Simulation summary

a Si dangling bond (backed by two O and one Si) near the interface of SiO2 on Si(110), 1.4 Å into the amorphous SiO2 from interface 1, total charge 0, reaction: Si-H + HF → Si-F + H2 / HISS (remark: one path at one site in one model; not checked against measurements) / energy of the initial state relative to the neutral passivated site alone and HF in the gas -0.26 eV / energy of the transition state relative to the neutral passivated site alone and HF in the gas 1.40 eV / reaction energy from separated reactants to separated products -1.37 eV
near-interface Ga dangling bond backed by three N, Si3N4 on the polar faces of GaN, 0.6 Å into the GaN from interface 1, the Ga face, (0001), of GaN against Si3N4, total charge 0, reaction: Ga-H + HF → Ga-F + H2 / RPBE (remark: one path at one site in one model; not checked against measurements) / energy of the initial state relative to the neutral passivated site alone and HF in the gas 2.32 eV / energy of the final state relative to the neutral passivated site alone and HF in the gas 1.48 eV / reaction energy from separated reactants to separated products -1.04 eV